According to DD-r2SCANH with spin-orbit coupling, perovskite lanthanum rhodate has an excess of the least direct gap over the band gap by DD-r2SCANH of 0.00 eV.